When polar orthorhombic (Pca21) HfO2 with Al on 6.25% of the cation sites and compensating vacancies on 1.56% of the O sites ((111) film at -2% biaxial strain, one quasi-random Hf30Al2O63 cell) is calculated with r2SCAN+rVV10 (remark: the polar phase is strongly distorted), the mean Z* of Al is 3.29 e, the mean Z* of Hf is 5.15 e and the mean Z* of O is -2.56 e.
When the gas-phase reaction Al(N(CH3)2)2Br → Al(N(CH3)2)2 + Br is calculated with ωB97M-V//PBE0-D3(BJ) (remark: not checked against measurements), the reaction enthalpy at 298 K is 443.6 kJ mol⁻¹.
When gaseous W(OH)2 (name: dihydroxotungsten) is calculated with ωB97M-V without VV10//ωB97X-D3(BJ) (remark: a ground state's spin is unsure), the total dipole moment is 0.03 D.
When the reaction O-H* + Ru(tmm)(CO)3 → O-Ru(CO)3(tmm·H)* (Ru(tmm)(CO)3 = tricarbonyl(trimethylenemethane)ruthenium) at a full inhibitor layer of butylphosphonic acid (bound by BuPO3H2 + OH* → PC4H10O3* + H2O; 3.3 per nm²) on amorphous HfO2 with 6.7 OH per nm² (1.19 nm² cell) is calculated with rev-vdW-DF2//r2SCAN+rVV10 (remark: not checked against measurements; a higher saddle may lie on the way; from a constrained structure, not a true saddle; one patch of a glass that a learned potential made), the transition-state level, with the zero of energy at the separated reactants is 2.24 eV, the reaction barrier from the adsorbed state is 2.77 eV and the increase in TS energy caused by the inhibitor, relative to the uninhibited surface, each at its best site is 1.71 eV.
We ran HSE06 on the H_i–V_N complex in β-trisilicon tetranitride (charge -3, spin 1/2, on the N site with 3 Si at a mean 1.74 Å, about Cs symmetry, nucleus: Si with 1 H at 1.57 Å, 3 N at 1.96 to 2.06 Å and 2 Si at 2.38 Å, with the most spin) (remark: the isotropic part lacks core polarization) and found that its eigenvalue of A(²⁹Si) closest to zero is -800 MHz, its intermediate-magnitude principal value of the ²⁹Si hyperfine tensor is -809 MHz and its silicon-29 hyperfine interaction along the principal axis of strongest coupling is -829 MHz.
We ran RPBE ΔSCF on r2SCAN+rVV10 geometries on a C atom (in C2H5; bonded to 3 H and C) of reacted ZnEt2 (split into C2H5Zn (on Ir) and C2H5 (on Ir)) on pristine Ir(111) (adsorbed at an areal density of 0.98/nm²) (remark: not checked against measurements; other products may be lower) and found that its ΔBE (C 1s, adsorbate-free surface WF added) vs. C bonded to 3 H and C in DEZn gas is -1.44 eV.
We ran HSE06 on (Mg, Ge)-codoped w-AlN with Mg on 8.33% and Ge on 8.33% of cation sites (cell and ions relaxed to zero stress, one Al40Mg4Ge4N48 SQS cell, single ferroelectric domain) (remark: not checked against measurements) and found that its elastic constant C11 is 384 GPa, its elastic constant C12 is 135 GPa, its elastic constant C13 is 105 GPa, its elastic constant C33 is 357 GPa and its elastic constant C44 is 115 GPa.
We ran ωB97M-V//ωB97X-D3(BJ) on the gas-phase dissociative electron attachment e⁻ + AuMe(N2) → Au(N2)⁻ + CH3 (remark: not checked against measurements) and found that its thermodynamic threshold (T = 0 K) is 1.19 eV.
When vacant O site near the boundary between non-crystalline Al2O3 and non-crystalline SiO2 (site in the amorphous Al2O3 film, 1.2 Å off interface 1, CN = 3 (Al)) is calculated with HSE06 (remark: one site in one model; a metastable level; this method missed its lab check; includes rebonding), the vertical transition level relative to the a-Al2O3 valence band maximum, q = +1 → 0 is 5.08 eV, the lattice relaxation energy following the vertical +1 → 0 transition is 1.67 eV, the vertical transition level relative to the a-Al2O3 valence band maximum, q = 0 → +1 is 1.61 eV, the lattice relaxation energy following the vertical 0 → +1 transition is 1.79 eV and the mass-weighted displacement ΔQ between charge states +1 and 0 is 6.4 amu^½ Å.
We ran r2SCAN on the C_O defect in β-gallium sesquioxide [C2/m, monoclinic] (on O bonded to 3 Ga at 1.91 Å on average, magnetization 0 μB per cell at charge +4 and 1 μB per cell at charge +3, not the lowest-energy form at charge +4) (remark: it has rearranged away from the named sites; one charge is never the lowest (negative U); an unsure charge correction; from an extrapolated curve; such barriers missed their lab check, and real ones can be far lower) and found that its classical barrier for electron capture at charge state +4 (configuration-coordinate diagram) is 0.02 eV and its nonradiative electron capture barrier in the Marcus approximation, charge state +4 before capture is 0.02 eV.
When the gas-phase reaction SnMe2F2 → SnMe2F + F is calculated with a collision-limit estimate on r2SCAN-D4//PBE0-D3(BJ) (remark: not checked against measurements), the log10(k∞,max/s⁻¹) at 200 °C is -37.8, the log10(k∞,max/s⁻¹) at 300 °C is -28.2 and the log10(k∞,max/s⁻¹) at 400 °C is -21.4.
When the aqueous equilibrium [Co(H2O)6]²⁺ + C3H6NO2⁻ ⇌ [Co(C3H6NO2)(H2O)4]⁺ + 2 H2O (ligand, in any protonation state: β-alaninate) is calculated with ωB97M-V/SMD//B3LYP-D4 with 12 explicit outer waters (remark: this method missed its lab check; the method's mean absolute error on like measurements is 1.8 log units), the binding constant expressed as log10 K at 25 °C is 7.4 and the standard reaction Gibbs energy at 25 °C is -42.2 kJ mol⁻¹.
When perovskite (SrHfO3)_8 containing 1 Hf-site Ta and 1 O-site N (most stable configuration found, fully relaxed, P1 symmetry, pseudocubic a ≤ b ≤ c, clamped single-domain values at 0 K) is calculated with r2SCAN+rVV10 with PBEsol's Born charges and ε∞ (remark: this method missed its lab check; the cell is polar, so this may be a frozen ferroelectric's response), the minimum eigenvalue of the total (electronic + ionic) dielectric tensor is 27.3, the intermediate principal static dielectric constant is 30.5 and the largest eigenvalue of the static dielectric tensor is 34.5.
When the reaction N-AlEt2* + NH3 + NH3 → N-AlEt(NH2)* + C2H6 + NH3 (co-reactant's ligand exchange; following N-H* + AlEt3 → N-AlEt2* + C2H6; the grafted Al is bonded to one N and one NH2 of the surface) on AlN(10-10), outermost Al atoms each bonded to one NH2, outermost N atoms each bonded to one H (A = 0.93 nm² per surface cell) is calculated with r2SCAN+rVV10, the minimum possible magnitude of the imaginary frequency at the saddle point is 684 1/cm.
We ran harmonic transition-state theory on RPBE//rev-vdW-DF2 on Cl atom transfer from adsorbed WO2Cl2 to the Si-terminated (112) surface of tetragonal WSi2, leaving WO2Cl* (remark: it probably has a faster way to split) and found that its log10 of the forward rate constant in s⁻¹ at 200 °C is 7.9, its log10 of the forward rate constant in s⁻¹ at 300 °C is 8.8, its log10 of the forward rate constant in s⁻¹ at 400 °C is 9.4, its log10 of the reverse rate coefficient in s⁻¹ per surface site at 300 °C, for unit coverages of the reacting species is -1.0 and its log10 of the reaction probability per gas-surface collision at 300 °C is 0.0.
When a vacuum-separated Hf0.5Zr0.5O2 (-101) slab containing 8 cation layers and constructed from the monoclinic structure (space group P21/c) (cations ordered in alternating Hf and Zr planes, 1 H2O per surface, in-plane cell area 35 Å²) is calculated with r2SCAN+rVV10 (remark: not checked against measurements), the ⟨q_Bader⟩ of cations in cation layer 1 (surface layer = 1, average of both faces) is 2.64 e, the ⟨q_Bader⟩ of cations in cation layer 2 (surface layer = 1, average of both faces) is 2.66 e, the ⟨q_Bader⟩ of cations in cation layer 3 (surface layer = 1, average of both faces) is 2.66 e and the ⟨q_Bader⟩ of cations in cation layer 4 (surface layer = 1, average of both faces) is 2.66 e.